| compound | space group | case | theory | remark | result |
|---|---|---|---|---|---|
| (010) 180° domain wall in orthorhombic Pca21 Hf₀.₉₆₄La₀.₀₁₈Ta₀.₀₁₈O₂ | - | tetragonal pattern in antiphase across the wall, in-register polar layers, local Pbca (space group 61) arrangement, 168-site random-alloy model, one configuration only | LDA on r²SCAN+rVV10 geometries | not checked against measurements; its three steps pass no La | mean barrier for the wall to move one step, held flat (with oxygen crossing the cation plane) 300 mJ/m² |
| Ru(0001) with one hcp-bound O atom per four top-layer Ru atoms (2×2 periodicity) | - | Mo atom (bonded to 6 F, and to O of the surface) of intact adsorbed MoF6, adsorbed at a surface density of 0.99 × 10¹⁴ per cm² | r²SCAN on r²SCAN+rVV10 geometries | partly dissociated, with a bond stretched by over 18% | initial-state Bader charge of Mo (no core hole) 2.70 e; Bader charge on core-ionised Mo, counting the hole's positive charge 2.27 e; change in adsorbate Bader electron population from the ground state to the core-hole state (overestimates electron transfer) 1.22 |
| intermediate in the aqueous oxidation of the Si-Sn bond of SiH3-SnH3 (a cluster model of SiGeSn) by HO2⁻ | - | 3 further explicit waters, etchant at 1 mol/L, multistep oxidation; at this point: adduct | ωB97M-V/SMD//B3LYP-D4 | - | Si–Sn(leaving group) Wiberg bond index 0.89; IAO charge on the central Si atom 0.49 e; intrinsic atomic orbital (IAO) charge of the departing tin 0.40 e; Wiberg index of the Si–O bond just formed 0.34 |
| amorphous InGaO_x (In/Ga = 1/2) | - | Ga atom (bonded to 4 O; to 5 O without the defect; 3.25 Å from the defect) at an O vacancy holding one H (charge +1; as H on metal; the missing O was bonded to 2 In and 2 Ga; nearest metals Ga at 1.8 Å, Ga at 2.2 Å, In at 2.3 Å, In at 2.7 Å and Ga at 3.5 Å) | r2SCAN | such values missed their lab check; a learned potential made the glass; includes a lasting rearrangement of the glass; the sign means little, as η is near 1 | NQCC C_Q for Ga-71 14.3 MHz; ηQ 0.96 |
| bilayer of WSSe (S-W-Se from the bottom) on WSe2 sliding from AbA BaB to AbA CbC stacking | - | stacking listed bottom to top, anions in uppercase, layers strained to a common in-plane lattice constant | rev-vdW-DF2 | not checked against measurements; sensitive to the choice of valence shells | interlayer adhesion energy in AbA BaB stacking 22.73 meV/Å^2; barrier height ΔE for sliding out of the AbA BaB registry 25.21 meV per unit cell; sliding energy barrier per unit area from AbA BaB stacking 2.731 meV/Å^2; barrier to interlayer slip out of AbA CbC stacking 5.38 meV per unit cell; peak shear stress τ_peak for interlayer slip from AbA BaB stacking 589 MPa |
| aqueous-phase conversion of [VO₂(OH)₂]⁻ to [VO₂(C₂O₄)(H₂O)]⁻ by C₂H₂O₄ with release of H₂O | - | ligand, in any protonation state: oxalate | r²SCAN-D4/SMD//B3LYP-D4 with 12 explicit outer waters | not checked against measurements, and ωB97M-V/SMD's mean absolute error on binding constants is 1.8 log units | log K at 25 °C 6.3 |
| gaseous PdO2⁻ | - | doublet, anion of: palladium dioxide | ωB97X-D3(BJ) | a ground state's spin is unsure | minimum Pd–O distance between central atom and ligand 1.791 Å; max. central atom-ligand distance d(Pd-O) 1.856 Å; ∠O–Pd–O 180 degrees |
| amorphous In-Ga-Zn oxide (In:Ga:Zn = 5:1:6) | - | O atom (bonded to 4 Zn; 3.41 Å from the defect) at an O vacancy (charge +2; the missing O was bonded to 2 In and 2 Zn; nearest metals Zn at 2.0 Å, Zn at 2.4 Å, In at 2.4 Å, In at 2.7 Å and Zn at 3.0 Å) | LAK on r²SCAN geometries | such values missed their lab check; a learned potential made the glass | ¹⁷O quadrupolar coupling constant C_Q 1.54 MHz |
| MeSO3H adsorbed on W(110), with half a layer of O in threefold hollows (2×1) | - | adsorbed as the whole molecule, 0.88 per square nanometre | vdW-DF2 | not checked against measurements; at best metastable, as a reacted form is lower in r2SCAN+rVV10 | binding energy to the surface (negative if bound) -0.82 eV |
| an O vacancy with added H near the interface of amorphous HfO2 on amorphous SiO2 | - | 0.3 Å into the amorphous HfO2 from interface 1 | HSE06 | one site in one model; the passivant doesn't stay bonded at the defect; includes a wider rearrangement of the stack; this method missed its lab check | Fermi level above the amorphous HfO₂ VBM at which charge states +3 and +1 have equal formation energy 2.49 eV |
| PtSi | Pnma | randomly distributed Si_Pt substitutional defects, Pt-site fraction 24%, overall site fraction 12.0/100 | r²SCAN on PBEsol geometries | the perfect host distorts too; the lattice partly rebuilt itself on relaxing; a cell changed shape, which a film might not allow; not fully relaxed | rough proportion of the projected density of states (PDOS) at the Fermi energy due to silicon 34 %; rough proportion of the projected density of states (PDOS) at the Fermi energy due to platinum 66 % |
| loss of CO from AuCl(CO) to give AuCl in the gas phase | - | - | ωB97M-V//ωB97X-D3(BJ) | not checked against measurements | BDE(0 K) 2.15 eV |
| interstitially dissolved N at the (112)[1-10] symmetric tilt boundary in C11b WSi₂ | - | solute concentration at the boundary of 1 atom/0.82 nm² | RPBE | not checked against measurements | minimum segregation energy over all sites, referenced to an interstitial site in bulk WSi₂ (negative = attractive) -1.34 eV |
| amorphous Ga2O3 | - | O atom (bonded to 3 Ga at 1.87 to 1.99 Å), defect-free, quenched sample 1 | LAK on r²SCAN geometries | such values missed their lab check; a learned potential made the glass; the sign means little, as η is near 1 | ¹⁷O quadrupolar coupling constant C_Q -2.97 MHz |
| elementary step CHCHCHCHC* + * → CCHCHCHC* + H* on θ-CuAl₂(001) with Al termination | - | - | r²SCAN+rVV10//rev-vdW-DF2 | not checked against measurements | reaction energy with each species adsorbed separately 0.23 eV |
| In-Ga-Zn oxide (amorphous, 3:1:1 metal atomic ratio) | - | Ga atom (neighbours O at 1.85, 1.85 and 1.86 Å; H at 1.59 Å; nearest metal Ga at 3.22 Å; 1.59 Å from the defect) at an O vacancy holding one H (charge +1; as H on metal; the missing O was bonded to 2 In, 1 Ga and 1 Zn; nearest metals Ga at 1.9 Å, In at 2.4 Å, In at 2.5 Å, Zn at 2.6 Å and In at 3.4 Å) | HSE06 on r²SCAN geometries | such values missed their lab check; a learned potential made the glass | NQCC C_Q for Ga-71 11.1 MHz; ηQ 0.49 |
| bare Mo(110) | - | reaction RuCpEt(CO)2 → C9H9O2Ru* + H* (by C-H scission; RuCpEt(CO)2 = dicarbonyl(cyclopentadienyl)(ethyl)ruthenium), 1.12 nm² cell, gas at 10 Pa | transition-state theory on optB88-vdW//r²SCAN+rVV10 | r2SCAN+rVV10 missed its lab check on sticking probabilities; with estimated vibrations | log10(r_net / s⁻¹) per site at 150 °C, competing reactions neglected 4.2; log10(r_net / s⁻¹) per site at 250 °C, competing reactions neglected 4.2; log10(r_net / s⁻¹) per site at 350 °C, competing reactions neglected 4.1; log10(r_net / s⁻¹) per site at 450 °C, competing reactions neglected 4.1 |
| SiO₂ on Si₀.₇₅Ge₀.₂₅(110) pseudomorphic to Si | - | mean line of the regular Si atoms inside the Si0.75Ge0.25 in a stack | r²SCAN ΔSCF on HSE06 geometries | one small model of the interface | Si 2p core-level binding energy with respect to the valence band maximum of Si₀.₇₅Ge₀.₂₅, calibrated against one experimental line 99.53 eV |
| amorphous Si₃N₄ with 4.3×10¹⁴ cm⁻² NH₂ and 4.3×10¹⁴ cm⁻² NH | - | reaction NH2* + Si(OH)(OtBu)3 → C12H27O4Si* + NH3 (Si(OH)(OtBu)3 = tris(tert-butoxy)(hydroxy)silane), 1.16 nm² supercell | r²SCAN+rVV10 | its edge-sharing tetrahedra may be unusually reactive; one patch of a glass that a learned potential made; the slab has a lower form | Si-O distance of the bond formed in the reaction, in the product geometry 1.64 Å |
| reaction Ta(HN(CH3)2)(N(CH3)2)4N* → Ta(N(CH3)2)4N* + HN(CH3)2* on N-terminated ε-TaN(10-11) | - | - | r²SCAN+rVV10//rev-vdW-DF2 | this method puts whole depositions too far uphill | reaction energy with each species adsorbed separately -2.94 eV |
| clean Cu(111) | - | reaction Ru(tmm)(CO)3 → Ru(tmm)(CO)2* + CO* (Ru(tmm)(CO)3 = tricarbonyl(trimethylenemethane)ruthenium) at a full inhibitor layer of 2,2,6,6-tetramethyl-3,5-heptanedione (enol) (bound by Hthd → C11H19O2* + ½ H2; 1.3 per nm²), 1.48 nm² supercell | r²SCAN+rVV10 | the inhibitors move aside, over an unknown barrier | q_Bader of the reacting Cu atom at the transition state 0.14 e; q_Bader of the reacting Ru atom at the transition state 0.61 e; q_Bader of the reacting C atom at the transition state 0.76 e |
| H loss from adsorbed Mo(NH)Br₃ to give MoNBr₃* and H* on β-Mo₂N(001) with Mo/N termination | - | - | harmonic transition-state theory on r²SCAN+rVV10//rev-vdW-DF2 | the same calculation in rev-vdW-DF2 missed its lab check on barriers; the program warned about an electronic state | log10 of the forward rate constant in s⁻¹ at 200 °C 3.7; log10 of the forward rate constant in s⁻¹ at 300 °C 5.4; log10 of the forward rate constant in s⁻¹ at 400 °C 6.5 |
| x = 1.5 composition of a-SiOₓ modeled by Si₄₄O₆₆ | - | reaction Si-Si + HF → Si-F + H-Si of one molecule with one Si-Si bond, lowest obtained in a survey of bonds of the same type | r²SCAN on r²SCAN+rVV10 geometries | the same calculation in r2SCAN+rVV10 missed its lab check on reaction energies; the glass is a bond-switching model | reaction energy ΔE referenced to the isolated molecule and the bare glass, negative if favorable -1.81 eV |
| the gas-phase reaction InMe2(NHiPr) → InHMe2 + HN=CMe2 | - | - | transition-state theory on ωB97M(2)//PBE0-D3(BJ) | not checked against measurements | log10 of the first-order rate coefficient at the high-pressure limit, in s⁻¹, at 200 °C -1.0; log10 of the first-order rate coefficient at the high-pressure limit, in s⁻¹, at 300 °C 1.5; log10 of the first-order rate coefficient at the high-pressure limit, in s⁻¹, at 400 °C 3.3 |
| the reaction SiHI3* → SiI3* + H* on Si-terminated NiSi2(111) | - | - | RPBE//rev-vdW-DF2 | not checked against measurements | reaction energy with each species adsorbed separately -0.87 eV |
| bare Cu(111) versus amorphous SiO2 with 4.1 OH per nm² | - | initial uptake of HfCl4 after the inhibitor bis(dimethylamino)dimethylsilane (100 Pa; a full layer wherever it stays), precursor at 10 Pa | transition-state theory on rev-vdW-DF2//r²SCAN+rVV10 (no better than guessing on published processes) | this method missed its lab check on sticking probabilities; first steps on ideal surfaces, not a film's selectivity; one patch of a glass that a learned potential made; the limits are for a further step that takes 1 s or no time; the slab has a lower form; this approach missed its lab check on selectivity; uptake on SiO2 is rough | lower bound on the base-10 logarithm of the uptake rate on Cu(111) relative to SiO₂ at 150 °C -7.2; lower bound on the base-10 logarithm of the uptake rate on Cu(111) relative to SiO₂ at 250 °C -8.0; upper bound on log10 of the uptake-rate ratio, Cu(111) to SiO₂, at 150 °C 1.6; upper bound on log10 of the uptake-rate ratio, Cu(111) to SiO₂, at 250 °C 2.2 |
| Al₂Zr₃ | P4₂/mnm | - | rev-vdW-DF2 | - | phonon cutoff frequency ν_max, excluding LO–TO splitting 385 cm-1; phonon zero-point energy 0.035 eV atom⁻¹; vibrational entropy S_vib(298 K), per mol f.u. 160.0 J/(mol K) |
| dehydrated amorphous SiO₂ surface exposing strained silicon atoms and bearing 1.4 free OH groups per square nanometer | - | Al atom (in C2H6Al; bonded to 2 C, and to 2 O of the surface) of reacted AlMe3 (split into C2H6Al (on O) and CH3 (on Si)), adsorbed at a surface density of 0.69 × 10¹⁴ per cm² | r²SCAN ΔSCF on r²SCAN+rVV10 geometries | its lab check passed, but had no case like this; one small patch, and a learned potential made the glass; the surface is metastable, as it has a lower form; its calibration, in a metal, may not carry over; other products may be lower | Al 2p3/2 core ionization energy (relative to the vacuum level of the surface with no adsorbate, calibrated using one experimental peak) 79.05 eV |
| T-phase (P42/nmc) HfO₂ (110) film with 3 layers of metal ions and vacuum on both sides | - | 3.6 x 3.6 x 5.2 Å reference cell for hkl, uncovered surfaces | r²SCAN+rVV10 | not checked against measurements; the film left that phase as it relaxed, and what it became depends on the search | average bond length d_avg of surface O coordinated to 2 metal atoms 2.01 Å; mean Bader charge qB of μ_2-O at the surface -1.27 e; average bond length d_avg of surface O coordinated to 3 metal atoms 2.08 Å; mean Bader charge qB of μ_3-O at the surface -1.31 e |
| polar o-phase (Pca21) Hf₀.₅Zr₀.₅O₂ (001) film with 2 layers of metal ions and vacuum on both sides | - | polarization along the c axis, alternating Hf/Zr layers, per 26 Å² surface cell: 2 adsorbed H₂O per side, 1 H⁺ moved from the positive to the negative side | LDA on r²SCAN+rVV10 geometries | not checked against measurements | surface energy γ (mean of both faces, relative to the crystal and free H2O at 0 K) -0.6 J/m²; total energy referenced to the bulk monoclinic (P21/c) crystal and isolated H₂O molecules at T = 0 K -428.9 meV per cation; bulk energy difference ΔE, parent phase minus monoclinic (P21/c) phase 43.9 meV per cation |
| Ru(CO)3 adsorbed on Ru/Si-terminated CsCl-type RuSi(110) | - | - | r²SCAN+rVV10//rev-vdW-DF2 | the same calculation in rev-vdW-DF2 missed its lab check | formation energy referenced to solid Ru and gas-phase CH₄, H₂O and H₂ 4.94 eV |
| Al₂Pt | Fm-3m | Cl interstitial | RPBE | not checked against measurements; a host atom left its site as it relaxed | formation energy relative to the most stable Cl site in the extreme Pt-rich limit, where a native defect has zero formation energy 1.55 eV; formation energy relative to the most stable Cl site in the extreme Al-rich limit, where a native defect has zero formation energy 2.95 eV; relative formation energy of Cl (most stable site = 0) at chemical potentials midway between the two limits 2.25 eV |